DFT results

thermal ALD of Ru on Ru(0001) from Ru(cymene)(chd), then N2H4 (doses: 10 Pa for 2 s then 100 Pa for 10 s, with 5 s purges, chd: 1,3-cyclohexadiene, cymene: p-cymene) was studied in a mean-field microkinetic model on optB88-vdW//rev-vdW-DF2 (worse than guessing on published processes) (remark: this model missed its lab check; the model has no sink for the precursor's carbon, so any that stays limits growth; no growth of Ru, with solid C favoured; that may be false, as this functional puts deposition too far uphill), where its net Ru growth per cycle at 100 °C equals 0.00 atoms/nm², its net Ru growth per cycle at 200 °C equals 0.00 atoms/nm² and its net Ru growth per cycle at 300 °C equals 0.00 atoms/nm².